silicon-I, Mn$_{Si}$, charge +1, spin 1, about Td symmetry, nucleus: Si with 4 Si at 2.35 to 2.36 Å, 3.88 Å from the atom with the most spin, mean of 12 alike by DD-PBE0 on HSE06 geometries (remark: may be spin-contaminated; the isotropic part lacks core polarization) -> isotropic ²⁹Si hyperfine coupling a -6.07 MHz, axial ²⁹Si hyperfine coupling b (A∥ = a + 2b) 0.46 MHz
4H-silicon carbide, Va$_{Si}$-C$_{Si}$, 4H polytype, charge -3, spin 1/2, on the hexagonal site of Si and the quasi-cubic site of Si, about Cs symmetry, nucleus: Si with 4 C at 1.86 to 1.92 Å, 1.88 Å from the atom with the most spin, mean of 2 alike by HSE06 (remark: the isotropic part lacks core polarization) -> isotropic ²⁹Si hyperfine coupling a 39.1 MHz, axial ²⁹Si hyperfine coupling b (A∥ = a + 2b) 1.22 MHz